1. amorphous indium-gallium oxide (2:1 In:Ga), O atom (bonded to 1 In and 2 Ga; to 2 In and 2 Ga without the defect; 2.09 Å from the defect) at interstitial H (charge -1; as a hydroxyl; nearest metals Ga at 2.5 Å, In at 2.6 Å, In at 2.7 Å, Ga at 2.8 Å and In at 3.5 Å): HSE06 on r²SCAN geometries (remark: such values missed their lab check; a learned potential made the glass; it may ionize in a larger cell; metals trap two of the electrons, and in HSE06 such forms are almost never as stable as charge +1) C_Q(¹⁷O) -4.37 MHz
2. amorphous indium-gallium oxide (1:1 In:Ga), O atom (bonded to 2 In and 2 Ga; 3.56 Å from the defect) at an O vacancy holding one H (charge -1; as H on metal; the missing O was bonded to 3 In and 1 Ga; nearest metals Ga at 1.7 Å, In at 2.0 Å, In at 2.4 Å, In at 2.7 Å and In at 2.9 Å): r2SCAN (remark: such values missed their lab check; a learned potential made the glass; the structure isn't a minimum in HSE06; it may ionize in a larger cell; metals trap two of the electrons, and in HSE06 such forms are almost never as stable as charge +1; the sign means little, as η is near 1) C_Q(¹⁷O) 1.94 MHz, asymmetry parameter of the nuclear quadrupole interaction 1
3. InGaZnO4 (amorphous), O atom (bonded to 2 Ga and 1 Zn; 3.12 Å from the defect) at an O vacancy with one H 2.2 Å away (charge -1; as H on metal; the missing O was bonded to 1 Ga and 2 Zn; the metals nearest to the vacant site are Zn at 1.6 Å, Ga at 1.7 Å, Zn at 1.7 Å, Zn at 2.7 Å and Zn at 3.3 Å): r2SCAN (remark: such values missed their lab check; a learned potential made the glass; it may ionize in a larger cell; metals trap two of the electrons, and in HSE06 such forms are almost never as stable as charge +1) C_Q(¹⁷O) 4.52 MHz, asymmetry parameter of the nuclear quadrupole interaction 0.55
4. amorphous indium-zinc oxide (5:1 In:Zn), O atom (bonded to 3 In and 1 Zn; 2.70 Å from the defect) at an O vacancy holding two H (charge +2; as one H on metal and a hydroxyl; the missing O was bonded to 3 In; nearest metals In at 2.0 Å, In at 2.3 Å, In at 2.7 Å, Zn at 2.8 Å and In at 3.5 Å): LAK on r²SCAN geometries (remark: such values missed their lab check; a learned potential made the glass) C_Q(¹⁷O) -1.05 MHz